Calculated properties

PbSi5Sn2 (Cmm2), -2% (001) biaxial strain by r2SCAN → volume 25.0 Å³/atom
HfO4Sn (Cmmm), under uniaxial strain of +0.5% in the [001] direction by PET-OMat-S (machine-learned potential) → volume 12.7 Å³/atom
Ga2TeS (P-6m2), +1.5% biaxial strain in the (0001) plane by MACE-MPA-0+D3(BJ) (machine-learned potential) → energy relative to the unstrained cell 2.852 meV/atom, mean in-plane stress, positive in tension 1.171 GPa
Rb2FBr (P4/mbm) by PBE → mean electronic relative permittivity 2.398
NiSi2 (Fm-3m) by r2SCAN+rVV10 → density of states within about 0.2 eV of the Fermi level 0.271 states/eV per atom, mean Fermi velocity 6.708 10⁵ m/s
Ba2O6TiZr (Fm-3m) by SCAN → electron effective mass 0.66 m_e
AlAuO6Sn2 (Pmm2), pressurized to 5 GPa by PBEsol → volume 12.3 Å³/atom
CuAu-ordered CuInSe2, -1% (001) biaxial strain by r2SCAN → strain normal to the (001) plane 1.327 %
AuCe2O4 (I4/mmm) by PBEsol → formation energy -2.45 eV/atom
PtSb2 (P-3m1) by r2SCAN+rVV10 → density of states within about 0.2 eV of the Fermi level 0.528 states/eV per atom, mean Fermi velocity 9.674 10⁵ m/s
HgN2Ti2 (P4mm) by LDA → density of states within about 0.2 eV of the Fermi level 0.442 states/eV per atom
MgO3Zn2 (P3m1), -1.5% (10-10) biaxial strain by LDA → energy relative to the unstrained cell 2.768 meV/atom, mean in-plane stress, positive in tension -2.526 GPa
Bi2InO6Sc (R-3) by LDA (remark: doubtful: it includes the strain energy of another functional's geometry) → formation energy -2.13 eV/atom
Ge2Si3 (Cm), -1% (010) biaxial strain by PBEsol → volume 20.9 Å³/atom
CeRu2Si2 (I4/mmm), under uniaxial strain of -3% in the [100] direction by PBEsol (remark: doubtful) → magnetic moment 0.00 μB/atom
BaO6SnZr2 (Amm2) by MACE-MPA-0 (machine-learned potential) → lowest optical phonon at the zone centre (negative if imaginary) -86.65 cm⁻¹
GaInSTe (Pm), +1.6% (001) biaxial strain by PBE → energy relative to the unstrained cell 1.547 meV/atom, mean in-plane stress, positive in tension 0.592 GPa
AlAsBN (P3m1) by r2SCAN+rVV10 → density 3.758 g/cm³, mean distance to the nearest neighbour 2.074 Å, lattice constant a 2.630 Å, mean distance from the Al site to its 9 nearest neighbours 2.683 Å
BiO2ScTe (I4mm), -3% (110) biaxial strain by PET-OMAD-S (machine-learned potential) → lowest optical phonon at the zone centre (negative if imaginary) 89.90 cm⁻¹
CsPt2Te3 (R-3m) by HSE06@PBE → calculated band gap 1.06 eV
Cl2ErP2Ta (R-3m), pressurized to 6 GPa by PET-OMat-S (machine-learned potential) → volume 18.8 Å³/atom
HgIn (P-6m2) by LDA → density of states within about 0.2 eV of the Fermi level 0.381 states/eV per atom
G-phase Ge7Ni16Ti6, +1.2% (110) biaxial strain by PBEsol → density of states within about 0.4 eV of the Fermi level 0.718 states/eV per atom, energy relative to the unstrained cell 3.623 meV/atom, mean in-plane stress, positive in tension 3.803 GPa
PdPtSi (F-43m), +3% axial strain along [001] at fixed cross-section by rev-vdW-DF2 (remark: doubtful: differences from other cells or methods may come from unequal k-meshes, smearings or other settings; without LO-TO splitting) → highest zone-center phonon 306 cm-1